Formula & Space group & System & Method & Remark & Electron affinity [eV] \\
\hline
cobalt titanium rhodium selenide CoTiRhSe$_{4}$ & Cm, #8 & (010) surface plane, 7.0 Å slab & DFT-r2SCAN & - & 5.0 \\
Ga2AsSb & Pmn21 & (110) surface, 8.1 Å film & DFT-r2SCAN & - & 4.1 \\
strontium iron niobium oxide Sr$_{2}$FeNbO$_{6}$ & P2$_{1}$/c, #14 & (010) surface plane, 11.1 Å slab & DFT-PBEsol & not the ground state & 4.6 \\
Al1 Ga4 N2 P3 & - & (11$\bar{2}$0) thin film, approximately 7 Å thick, indexed in the unit cell of the ordered structure & DFT-PBEsol & - & 4.3 \\
Ge1 O6 Si1 Sn1(11$\bar{2}$0) & P312, #149 & 9.6 Å slab & DFT-r2SCAN & - & 5.9 \\
Ga4 In1 P4 Sb1(100) & Imm2, #44 & 6.0 Å slab & HISS & - & 4.6 \\
Mg5 S1 Se4(010) & Immm, #71 & 8.1 Å slab & DFT-PBEsol & - & 3.4 \\
Cd1 In1 S1 Sb1(11$\bar{2}$0) & R3m, #160 & 11.0 Å slab & HSEsol & - & 3.9 \\